First-principles data

crystal, space group, system, method, remark, result
Al3Sc, Pm-3m, "W_Al at the (111) CTB, mirror twin, relative to the corresponding bulk site", PBEsol on rescaled r²SCAN geometries (VASP), not checked against measurements, relative energy of the site adjacent to 8 Al and 4 Sc atoms at a distance of 0.0 Å from the middle of the fault -0.092 eV; relative energy of the site adjacent to 8 Al and 4 Sc atoms at a distance of 2.3 Å from the middle of the fault -0.046 eV
"hydroxylated monoclinic HfO2(-111), with 2.3 terminal OH, 2.3 bridging OH and 2.3 H2O per nm²", -, "surface O atom (bonded to 2 H and Hf; donating an H bond to O; 0.2 Å below the adsorbate-free surface's top heavy atom) beside intact adsorbed RuO4, coverage 0.76 per nm²", r²SCAN+rVV10, a bond of the surface opens, shortest O–H bond length 0.96 Å; max. O-H bond distance 1.03 Å; internuclear distance of the oxygen-hafnium bond 2.24 Å; H-to-acceptor separation in the H bond donated to oxygen 1.54 Å
oxygen vacancy in amorphous indium–gallium oxide (In:Ga atomic ratio 2:1), -, "29 sampled electron trap sites, EF at the CBM", DD-PBE0, a learned potential made the glass; not checked against measurements, proportion of sites with a stable charge of +2 59 %; proportion of sites with a stable charge of 0 41 %
alpha-Al2O3, R-3c, "Ca on Al's site next to N on O's site, charge 0, C1 symmetry", RPBE at r²SCAN's lattice, -, nitrogen–oxygen bond distance in the defect center 1.605 Å
Hf, P63/mmc, "one fluorine atom captured by a single vacancy, F coordinated by 3 Hf, vacancy formation energy included, F from HF releasing H2", RPBE on rescaled r²SCAN geometries, not checked against measurements, E_sol (no ZPE) 1.08 eV; E_sol incl. r2SCAN ZPE 1.02 eV
adsorbed O3 on Me-amd-precovered (2.5 nm⁻²) Rh(111), -, "1.57 nm² cell, Me-amd: N,N'-dimethylacetamidinate", RPBE//rev-vdW-DF2, "the same calculation in rev-vdW-DF2 missed its lab check on clean surfaces; includes a transfer of charge that depends on the cell, and is probably overstated; an adsorbed state may be short-lived; only a state on top of the layer, and a chemisorbed one may have been missed; it may split as it lands", adsorption energy (negative values indicate binding) -0.84 eV
Zn at the Σ7 (321)[-111] symmetric tilt grain boundary in fcc Ir, -, "substituting for Ir, 1.21 solute atoms per nm²", PBEsol + Landauer transport, the same calculation in r2SCAN missed its lab check on pure metals' clean boundaries; may not be converged, ΔγGB (specific resistance change from the clean GB) 0.006 fΩ m²; specific resistance 0.729 fΩ m²; average electron reflection coefficient 59.6 %; ballistic Landauer conductance per unit area 0.8165 ×10¹⁵ S/m²
Al3Ir, P63/mmc, "freestanding NW (wire axis ∥ [10-10], D = 0.46 nm), 8-atom Al6Ir2 repeat unit", RPBE on rescaled r²SCAN geometries, not checked against measurements; partly reconstructed from the ideal cut, "energy per atom relative to the bulk crystal at 0 K 1.275 eV/atom; energy relative to bulk, normalised to the nominal surface area (T = 0 K) 1.50 J/m^2"
amorphous HfO2 on monolayer WSe2, -, Se atom (bonded to 3 W at 2.49 to 2.52 Å; 3.0 Å from the defect's centre; 1.7 Å into the monolayer WSe2 from the interface) at an O dangling bond (backed by two Hf) with Cl in place of the O (charge 0; 0.9 Å into the amorphous HfO2 from the interface) in a stack, HSE06 on HSE06+D3(BJ) geometries, one small model of the interface, q_IAO(Se) in the ground state -0.10 e
clean InP(110) slab, -, "reaction AsH3(g) → AsH2* + H* (dissociative adsorption; AsH2 goes to the In atom and H to the P atom) at two top atoms that face each other across a trough (bare In and bare P), 1.47 nm² supercell", rev-vdW-DF2//r²SCAN+rVV10, r2SCAN+rVV10 missed its lab check on barriers, intrinsic activation energy (adsorbed state to transition state) 0.27 eV; saddle-point energy relative to the reactant asymptote -0.26 eV; reverse barrier height 0.40 eV
amorphous In-Ga-Zn oxide (In:Ga:Zn = 2:1:3), -, "O atom (bonded to 1 In, 1 Ga and 2 Zn; 2.75 Å from the defect) at an O vacancy (charge +2; the missing O was bonded to 2 In and 1 Zn; nearest metals In at 2.3 Å, In at 2.5 Å, Zn at 2.8 Å, Ga at 2.9 Å and Ga at 3.0 Å)", DFT-r2SCAN, "not checked against measurements; a learned potential made the glass; without the cell's charged background, about 0.2 eV higher per unit of positive charge; with the core hole its sign may differ", "ΔEB(O 1s, initial state) with respect to the pristine-film O average 0.53 eV; initial-state contribution to the O 1s binding energy shift, referenced to the same atom with no defect present 0.17 eV"
amorphous In-Ga-Zn oxide (In:Ga:Zn = 4:1:1), -, "O atom (bonded to 2 In, 1 Ga and 1 Zn; 3.49 Å from the defect) at an O vacancy holding one H (charge -1; as H on metal; the missing O was bonded to 2 In, 1 Ga and 1 Zn; nearest metals In at 1.7 Å, Ga at 1.8 Å, Zn at 2.3 Å, In at 2.5 Å and Zn at 3.8 Å)", HSE06 on r²SCAN geometries, "such values missed their lab check; a learned potential made the glass; metals trap two of the electrons, and in HSE06 such forms are almost never as stable as charge +1", ¹⁷O quadrupolar coupling constant C_Q 2.13 MHz
bare hex-La2O3(0001), -, "ordered monolayer of the phosphonic acid C18H39O3P (R-PO(OH)2 → RPO3H* + H*, R = octadecyl, H* on a surface anion), 4.99 × 10¹⁴ molecules/cm², 2 per cell", rev-vdW-DF2, "this kind of calculation missed its lab check; such changes were mostly too negative; protons moved, so the layer isn't quite the equation's product; includes a rearrangement of the surface", "ΔWF upon coating (vacuum-level offset, band bending not included) 0.20 eV"
β-Ga2O3, C2/m, "P_O center, charge -1, at a 3-fold site of O, Cs symmetry, atom: the defect's P, with 5 Ga as neighbours", DFT-r2SCAN, -, "Einstein frequency along the stiffest axis (all other atoms fixed) 476 cm⁻¹; ν̃_E (intermediate-stiffness axis, all other atoms fixed) 372 cm⁻¹; Einstein wavenumber along the softest principal axis (all other atoms fixed) 351 cm⁻¹"
Ge(111) covered by 1 ML H (one per top Ge atom), -, "etch step (*Ge)GeCl3 + H(g) → *Ge• + GeHCl3(g) (H• breaking the last Ge-Ge back bond), 1.25 nm² surface cell", HSE06-D3(BJ)//r²SCAN+rVV10 with a CCSD(T) cluster correction, this method missed its lab check on barriers; its electronic state is in doubt; semilocal DFT tends to lower or remove radicals' barriers, barrier height measured from the adsorbed state 0.60 eV; saddle-point energy relative to the separated reactants 0.60 eV
adatom of H on free-standing monolayer WSe2 (2H) under 2% biaxial compression, -, -, rev-vdW-DF2, -, lowest-energy charge state for a mid-gap Fermi level 0.00 e
4H-SiC, -, "Mg_Si–C_i, Si(k) site, total magnetization 0 μ_B (q = 0) and 1 μ_B (q = -1)", HISS + one-dimensional multiphonon theory with HSE06 coupling, "other routes probably dominate; such values missed their lab check badly, and real capture can be far faster", "hole-capture cross section of the -1 charge state at room temperature, direct multiphonon process 1.9e-21 cm²"
"OH/H-terminated Si0.5Ge0.5(100) (OH on Si and H on Ge of each dimer, alternating sides along the row)", -, "C atom (in C3H9Si; bonded to 3 H and Si; one of 3 alike) of reacted SiHMe3 (split into C3H10OSi (with OH from the slab, with no bond to the surface) and H (on Si)), coverage = 0.82/nm2", r²SCAN ΔSCF on r²SCAN+rVV10 geometries, not checked against measurements; one random arrangement of the alloy; other products may be lower, core-level C 1s binding-energy shift (relative to C bonded to 3 H and Si in gaseous SiHMe3) -1.24 eV; initial-state part of the C 1s shift (relative to C bonded to 3 H and Si in gaseous SiHMe3) -0.09 eV; final-state (screening) part of the C 1s shift (relative to C bonded to 3 H and Si in gaseous SiHMe3) -1.15 eV
wurtzite BeO, P63mc, "B on Be's site, net spin 0 μB at charge -3 and 1 μB at charge -4, in a metastable form at charge -4", HISS, the same atoms are lower as another defect; an unsure charge correction; this method missed its lab check, charge-state transition level (3-/4-) referenced to the VBM 9.97 eV; charge-state transition level (3-/4-) under the CBM 0.87 eV
(111)-oriented bixbyite In2O3 with a bare surface, -, "surface In atom (bonded to 5 O, and to F of the adsorbate; 1.2 Å below the adsorbate-free surface's top heavy atom; one of 2 alike) beside reacted WF6 (split into F5W (on In and O) and F (on In)), coverage = 0.56/nm2", r²SCAN ΔSCF on r²SCAN+rVV10 geometries, "its lab check passed, but had no case like this; other products may be lower", "In 3d5/2 core-level shift with respect to the substrate line 0.22 eV; In 3d5/2 CLS in the initial-state approximation, relative to the substrate peak 0.04 eV; relaxation contribution to the In 3d5/2 chemical shift with respect to the substrate peak 0.18 eV"
ZnTe (F-43m) with Li replacing 1.56% of the Zn atoms (2.8×10²⁰ cm⁻³), -, "neutral dopants in a periodic supercell, lattice constants fixed at the undoped r2SCAN+rVV10 values, without SOC", LAK on r²SCAN geometries, the same calculation in HSE06 missed its lab check, "theoretical hole-induced band gap change in the pristine host (jellium model, equal carrier density) 0.001 eV; absorption-edge blueshift for the pristine host with as many holes and a uniform compensating background 0.193 eV; optical effective mass of the undoped host with the same number of holes in a jellium background 0.518 mₑ; bare plasma energy of the undoped host with the same number of holes in jellium 0.860 eV"
TaN, P-6m2, "Y diffusion by exchange with a vacancy, replacing tantalum, with a tantalum-site vacancy as its partner", RPBE on r²SCAN geometries, not checked against measurements; activation energies built on it missed their lab check, migration barrier within the (001) plane 3.69 eV; upper bound on the migration barrier for three-dimensional diffusion 3.91 eV; energy of the highest solute–vacancy exchange transition state above the lowest-energy solute–vacancy pair 1.71 eV
aqueous complexation reaction [Ti(H2O)6]³⁺ + NO3⁻ = [Ti(NO3)(H2O)5]²⁺ + H2O, -, "ligand, in any protonation state: nitrate", ωB97M-V/SMD//B3LYP-D4 with 12 explicit outer waters, this method missed its lab check; the method's mean absolute error on like measurements is 2.5 log units, lg K for complex formation at 25 °C 1.2; standard Gibbs free energy change for the reaction at 25 °C -7.1 kJ mol⁻¹
monoclinic ZrO2, P21/c, "Ga_Zr–Ga_Zr, charge 0, atom: Ga with 5 O at 1.88 to 2.35 Å, part of the defect", DFT-r2SCAN, -, ground-state Bader charge of Ga 1.97 e